DFT results

| Crystal | Symmetry | Case | Method | Result |
|---|---|---|---|---|
| AlN | P63mc | wurtzite structure, in uniaxial strain normal to (11-20), lateral lattice held | r2SCAN meta-GGA | true tensile stress (at 18% tensile strain) 46.4 GPa; true tensile stress (at 21% tensile strain) 49.3 GPa |
| germanium | No. 227 | under uniaxial tension along [110], all other stress components relaxed | DFT (PBEsol) | true tensile stress (at 15% tensile strain) 10.6 GPa; true tensile stress (at 17.5% tensile strain) 10.9 GPa; true tensile stress (at 20% tensile strain) 10.6 GPa |
| gallium arsenide | No. 216 | ordered Zn-for-Ga substitution (1 per 8 Ga sites), F$\bar{4}$3m Ga$_7$ZnAs$_8$ cell, zero net charge, [111] tensile loading, transverse and shear stresses relaxed | r2SCAN meta-GGA | true tensile stress (at 15% tensile strain) 13.2 GPa; true tensile stress (at 16.5% tensile strain) 13.3 GPa; true tensile stress (at 17.5% tensile strain) 13.3 GPa; true tensile stress (at 18.8% tensile strain) 12.9 GPa; true tensile stress (at 20% tensile strain) 8.64 GPa |
| silicon | No. 227 | ordered Ti-for-Si substitution (1 per 16 Si sites), F$\bar{4}$3m Si$_{15}$Ti cell, zero net charge, [111] tensile loading, transverse and shear stresses relaxed | RPBE | true tensile stress (at 1% tensile strain) 1.23 GPa; true tensile stress (at 2.5% tensile strain) 3.06 GPa; true tensile stress (at 5% tensile strain) 6.02 GPa; true tensile stress (at 7.5% tensile strain) 8.79 GPa; true tensile stress (at 10% tensile strain) 11.2 GPa; true tensile stress (at 12.5% tensile strain) 13.3 GPa |